Calculated properties

Ag2HgGeS3Te in Cm, +3% biaxial strain in the (001) plane
functional: SevenNet-0 (machine-learned potential)
total energy per atom referenced to zero strain: 3.938 meV atom⁻¹
average in-plane stress (σ$_{xx}$ + σ$_{yy}$)/2 (tensile > 0): 0.802 GPa

TiSi$_3$C$_4$ in Amm2, (001)-plane biaxial strain: +2%, cell clamped out of plane
functional: r²SCAN
total energy per atom referenced to zero strain: 12.48 meV atom⁻¹
average in-plane stress (σ$_{xx}$ + σ$_{yy}$)/2 (tensile > 0): 8.837 GPa

NbAs in I41md, -2% biaxial strain in the (110) plane
functional: r2SCAN+rVV10
total energy per atom referenced to zero strain: 18.33 meV atom⁻¹
average in-plane stress (σ$_{xx}$ + σ$_{yy}$)/2 (tensile > 0): -8.558 GPa

MgHgSn2As3P in P1, +2.25% biaxial strain in the (001) plane, other dimensions held
functional: PBEsol
total energy per atom referenced to zero strain: 9.709 meV atom⁻¹
average in-plane stress (σ$_{xx}$ + σ$_{yy}$)/2 (tensile > 0): 2.441 GPa

ordered In$_{0.25}$Al$_{0.75}$Sb in P3m1, (11$\bar{2}$0)-plane biaxial strain: +3%, cell clamped out of plane
functional: PBEsol
total energy per atom referenced to zero strain: 19.60 meV atom⁻¹
average in-plane stress (σ$_{xx}$ + σ$_{yy}$)/2 (tensile > 0): 3.226 GPa

InGa3Te3Se in P3m1, +1.5% biaxial strain in the (0001) plane
functional: rVV10
total energy per atom referenced to zero strain: 2.889 meV atom⁻¹
average in-plane stress (σ$_{xx}$ + σ$_{yy}$)/2 (tensile > 0): 0.998 GPa

ordered Cd$_{0.25}$Hg$_{0.75}$Te in Amm2, [001], [100] shear strain component = +5.4%
functional: Stillinger-Weber (force field)
total energy per atom referenced to zero strain: 5.817 meV atom⁻¹
shear stress: 1.018 GPa

GaAl$_5$P$_5$As in Cm, (001)-plane biaxial strain: +2%
functional: GFN1-xTB (tight binding)
total energy per atom referenced to zero strain: 7.160 meV atom⁻¹
average in-plane stress (σ$_{xx}$ + σ$_{yy}$)/2 (tensile > 0): 2.603 GPa